Calculated properties

When a C atom (bonded to 3 H and Si; one of 3 alike) of intact adsorbed SiMe3(OMe) on amorphous HfO$_{2}$ with a surface OH density of 6.7 nm⁻² (θ = 0.84 nm⁻²) is calculated with r2SCAN ΔSCF on r2SCAN+rVV10 geometries (remark: its lab check passed, but had no case like this; one small patch, and a learned potential made the glass), the binding energy E$_{b}$ of the carbon 1s level with respect to the vacuum level of the surface without adsorbates (calibrated to one measured line) is 288.98 eV.

We ran HSE06 ΔSCF on r2SCAN+rVV10 geometries on a C atom (bonded to 2 H, O and C; one of 4 alike) of intact adsorbed Hf(OEt)4 on (101) face of alpha-cristobalite SiO$_{2}$ carrying 4.9 hydroxyls per square nanometre as single silanols (θ = 0.61 nm⁻²) (remark: its lab check passed, but had no case like this; at best metastable, as a reacted form is lower) and found that its binding energy E$_{b}$ of the carbon 1s level with respect to the vacuum level of the surface without adsorbates (calibrated to one measured line) is 291.48 eV.

When a C atom (bonded to H and 2 C; one of 4 alike) of intact adsorbed benzotriazole on (110) surface of molybdenum with a 2×1 superstructure of oxygen in threefold hollows at half-monolayer coverage (θ = 0.89 nm⁻²) is calculated with PBEsol ΔSCF on r2SCAN+rVV10 geometries (remark: its lab check passed, but had no case like this), the binding energy E$_{b}$ of the carbon 1s level with respect to the Fermi energy after calibration to one experimental line is 284.31 eV.

We ran PBEsol ΔSCF on r2SCAN+rVV10 geometries on a C atom (in C6H19HfN4; bonded to 3 H and C; one of 2 alike) of the adsorbed product of the step N-Hf(NEtMe)3* + N2H4 → N-Hf(NEtMe)2(NHNH2)* + HNEtMe (earlier: Hf(NEtMe)4 binds at N-H and loses NEtMe as HNEtMe) on β-Si$_{3}$N$_{4}$(0001) (6.0 NH$_{2}$/nm², 6.0 NH/nm²) (θ = 0.67 nm⁻²) (remark: its lab check passed, but had no case like this; the product may have lower forms) and found that its binding energy E$_{b}$ of the carbon 1s level with respect to the vacuum level of the surface without adsorbates (calibrated to one measured line) is 288.61 eV.

We ran PBEsol ΔSCF on r2SCAN+rVV10 geometries on a C atom (in C3H9Si; bonded to 3 H and Si; one of 3 alike) of the adsorbed product of the step O-H* + SiMe3(NMe2) → O-SiMe3* + HNMe2 on amorphous Al$_{2}$O$_{3}$ with a surface OH density of 7.2 nm⁻² (θ = 0.90 nm⁻²) (remark: its lab check passed, but had no case like this; one small patch, and a learned potential made the glass; the surface is metastable, as it has a lower form; the product may have lower forms) and found that its binding energy E$_{b}$ of the carbon 1s level with respect to the vacuum level of the surface without adsorbates (calibrated to one measured line) is 288.64 eV.

When a C atom (in C9H15Pt; bonded to H, 2 C and Pt, and to Ru of the surface; C-C 1.46 to 1.48 Å, C-Pt 2.41 Å, C-surface Ru 2.32 Å; one of 2 alike) of the adsorbed product of the step Pt(MeCp)Me3 → C9H15Pt* + H* (Pt(MeCp)Me3 dissociates at a C-H bond of the ring's methyl) on adsorbate-free Ru(0001) (θ = 0.99 nm⁻²) is calculated with RPBE ΔSCF on r2SCAN+rVV10 geometries (remark: its lab check passed, but had no case like this; the product may have lower forms), the binding energy E$_{b}$ of the carbon 1s level with respect to the Fermi energy after calibration to one experimental line is 285.00 eV.

We ran HSE06 ΔSCF on r2SCAN+rVV10 geometries on a C atom (bonded to 3 H and Ga; C-Ga 2.01 Å) of intact adsorbed GaMe3 on bare amorphous InGaZnO4 (coverage 0.86 per nm²) (remark: its lab check passed, but had no case like this; one small patch, and a learned potential made the glass; at best metastable, as a reacted form is lower) and found that its binding energy E$_{b}$ of the carbon 1s level with respect to the vacuum level of the surface without adsorbates (calibrated to one measured line) is 289.31 eV.

We ran RPBE ΔSCF on r2SCAN+rVV10 geometries on a C atom (in C2H6N; bonded to 3 H and N; one of 2 alike) of the adsorbed product of the step Hf(NMe2)4 → Hf(NMe2)3* + NMe2* on adsorbate-free Al(111) (θ = 0.91 nm⁻²) (remark: its lab check passed, but had no case like this; the product may have lower forms) and found that its binding energy E$_{b}$ of the carbon 1s level with respect to the Fermi energy after calibration to one experimental line is 285.60 eV.

When a C atom (bonded to 3 H and N; C-N 1.46 Å) of intact adsorbed Hf(NMe2)4 on ZrO$_{2}$($\bar{1}$11) (monoclinic, clean surface) (θ = 0.75 nm⁻²) is calculated with PBEsol ΔSCF on r2SCAN+rVV10 geometries (remark: its lab check passed, but had no case like this), the binding energy E$_{b}$ of the carbon 1s level with respect to the vacuum level of the surface without adsorbates (calibrated to one measured line) is 290.60 eV.

We ran PBEsol ΔSCF on r2SCAN+rVV10 geometries on a C atom (bonded to 2 H and 2 C; 4.1 Å above the adsorbate-free surface's top heavy atom) of intact adsorbed Ru(EtCp)2 on p(2×2)-O/Ir(111) (0.25 ML, fcc hollow) (θ = 0.98 nm⁻²) (remark: its lab check passed, but had no case like this; partly dissociated, with a bond stretched by over 18%; the hole is probably overscreened in this small cell; a charge-transfer final state, so the main line may lie higher) and found that its binding energy E$_{b}$ of the carbon 1s level with respect to the Fermi energy after calibration to one experimental line is 285.83 eV.

When a C atom (in C8H10O2Ru; bonded to 3 C and Ru; one of 2 alike) of the adsorbed product of the step Ru(dmbd)(CO)3 → Ru(dmbd)(CO)2* + CO* (dmbd = 2,3-dimethylbutadiene) on pristine TiN(100) (θ = 0.86 nm⁻²) is calculated with r2SCAN ΔSCF on r2SCAN+rVV10 geometries (remark: its lab check passed, but had no case like this; the product may have lower forms; a charge-transfer final state, so the main line may lie higher), the binding energy E$_{b}$ of the carbon 1s level with respect to the Fermi energy after calibration to one experimental line is 285.07 eV.

We ran r2SCAN ΔSCF on r2SCAN+rVV10 geometries on a C atom (bonded to 3 H and C; one of 2 alike) of intact adsorbed acetone on pristine RuAl(110) (θ = 1.00 nm⁻²) (remark: its lab check passed, but had no case like this) and found that its binding energy E$_{b}$ of the carbon 1s level with respect to the Fermi energy after calibration to one experimental line is 284.53 eV.

We ran r2SCAN ΔSCF on r2SCAN+rVV10 geometries on a C atom (in C2H5; bonded to 3 H and C) of reacted AlEt3 (split into C4H10AlCl (with Cl from the slab, with no bond to the surface) and C2H5 (on Si)) on Cl-terminated Si(100)-(2×1) (one Cl per dimer atom) (θ = 0.85 nm⁻²) (remark: its lab check passed, but had no case like this; other products may be lower) and found that its binding energy E$_{b}$ of the carbon 1s level with respect to the vacuum level of the surface without adsorbates (calibrated to one measured line) is 289.50 eV.

We ran r2SCAN ΔSCF on r2SCAN+rVV10 geometries on a C atom (in C2H5Zn; bonded to 2 H, C and Zn) of reacted ZnEt2 (split into C2H5Zn (on Ge) and C2H5 (on Ge)) on bare Ge(100) p(2×2) surface with tilted dimers (θ = 0.78 nm⁻²) (remark: its lab check passed, but had no case like this; other products may be lower) and found that its binding energy E$_{b}$ of the carbon 1s level with respect to the vacuum level of the surface without adsorbates (calibrated to one measured line) is 288.30 eV.

When a C atom (bonded to 2 H, O and C) of intact adsorbed EtOH on adsorbate-free Rh(111) (θ = 1.01 nm⁻²) is calculated with RPBE ΔSCF on r2SCAN+rVV10 geometries, the binding energy E$_{b}$ of the carbon 1s level with respect to the Fermi energy after calibration to one experimental line is 286.18 eV.

When a C atom (bonded to 2 H, C and Zn, and to Ti of the surface; one of 2 alike) of intact adsorbed ZnEt2 on bare C54-TiSi2(001) (coverage 0.64 per nm²) is calculated with PBEsol ΔSCF on r2SCAN+rVV10 geometries (remark: its lab check passed, but had no case like this; the thin slab distorts; the surface is metastable, as it has a lower form), the binding energy E$_{b}$ of the carbon 1s level with respect to the Fermi energy after calibration to one experimental line is 284.18 eV.

When a C atom (bonded to O and 3 C) of gaseous 1-methoxy-2-methyl-2-propanol (Hmmp) (free molecule) is calculated with HSE06 ΔSCF on r2SCAN+rVV10 geometries, the C 1s photoelectron peak position on a vacuum-referenced binding-energy scale calibrated with one experimental line is 292.15 eV and the carbon 1s core-electron binding energy shift (ΔCEBE) from C bonded to 4 H in gaseous CH$_{4}$ is 1.31 eV.

We ran HSE06 ΔSCF on r2SCAN+rVV10 geometries on a C atom (in CHF2; bonded to H and 2 F, and to Si of the surface) of reacted CF2 (turned into CHF2 (with H from the slab, on Si)) on 4H-SiC(0001) slab with one H atom bonded to each top-layer Si atom (θ = 1.02 nm⁻²) (remark: other products may be lower) and found that its binding energy E$_{b}$ of the carbon 1s level with respect to the vacuum level of the surface without adsorbates (calibrated to one measured line) is 293.53 eV and its C 1s BE shift from the substrate signal is 5.50 eV.

When a C atom (in C2H6N; bonded to 3 H and N; one of 2 alike) of the adsorbed product of the step Ti(NMe2)4 → Ti(NMe2)3* + NMe2* on adsorbate-free Cu(111) (θ = 1.14 nm⁻²) is calculated with PBEsol ΔSCF on r2SCAN+rVV10 geometries (remark: its lab check passed, but had no case like this; the product may have lower forms), the binding energy E$_{b}$ of the carbon 1s level with respect to the Fermi energy after calibration to one experimental line is 285.09 eV.